Calculated properties

- monoclinic C4 Hf2 V1 W1 (C2/m, #12): DFT-LDA volume 10.6 Å³ per atom
- orthorhombic ordered Hf0.5Zr0.25Ti0.25N (Pmmm, #47): MS1 energy of formation -1.74 eV per atom